First-principles data

| crystal | space group | method | result |
|---|---|---|---|
| C18H10FeN6Ni | Pnnm | r²SCAN+rVV10 | shear modulus G 12.5 GPa; tensile modulus 32.4 GPa; Poisson's ratio 0.30; density ρ 1.77 g/cm^3; B 23.7 GPa; elastic anisotropy index Aᵁ 16 |
| K2Mn3Cl8 | R-3m | HSE06 | magnitude of the largest Mn magnetic moment within atomic spheres 4.51 Bohr magnetons |
| SrCa3Ir | C2/m | r2SCAN | R(450 nm) 43 %; R(550 nm) 46 %; R(633 nm) 56 %; R(650 nm) 58 % |
| Cs2RuTe3O12 | R-3m | r2SCAN | cesium electric field gradient (V_zz) 0.87 ×10²¹ V/m²; (V_xx − V_yy)/V_zz at the Cs site 0.00; size of the Cs NMR quadrupolar coupling C_Q 0.072 MHz; highest Cs NQR frequency 0.016 MHz; ruthenium electric field gradient (V_zz) -15.4 ×10²¹ V/m²; (V_xx − V_yy)/V_zz at the Ru site 0.00 |